Within r2SCAN+rVV10, monoclinic Tl$_3$PmCl$_6$ [P2$_1$/c, No. 14] is found to have a density of 5.15 g/cm^3 and a ΔE vs. competing phases of 53 meV atom⁻¹. NaLiMg4GaAlTe8 [P-42m] was studied in r2SCAN+rVV10, where its density equals 3.96 g/cm^3, its ΔE vs. competing phases equals 21 meV atom⁻¹ and its E$_{coh}$ per atom equals 3.18 eV per atom. Within r2SCAN, Ba2ScSbO6 [Fm-3m] is found to have a density of 6.42 g/cm^3 and an E$_{coh}$ per atom of 5.72 eV per atom. In the lab, Ba2ScSbO6 (tetragonal) shows a density of 6.54 g/cm³. Re10OsC3N2 [P-6m2] was studied in r2SCAN, where its G equals 252 GPa and its Young's modulus equals 631 GPa. trigonal ZnGa$_{11}$N$_{12}$H [P31m, No. 157] (spin polarisation off) was studied in r2SCAN, where its mean atomic volume equals 11.2 Å^3/atom. The (211) facet of β1-trinickel silicide (spin polarisation off) was studied in r2SCAN, where its work function φ equals 4.80 eV. orthorhombic Be$_2$WO$_4$N$_3$F$_2$ [Cmc2$_1$, No. 36] was studied in r2SCAN+rVV10, where its total magnetic moment per atom equals 0.00 μB per atom. Within r2SCAN+U, rhombohedral vanadium(III) fluoride (VF$_3$) [R$\bar{3}$c, No. 167] is found to have an E$_f$ of -3.19 eV per atom. Experiment gives VF3 (R-3c) a formation enthalpy of -1297 kJ/mol (298.15 K).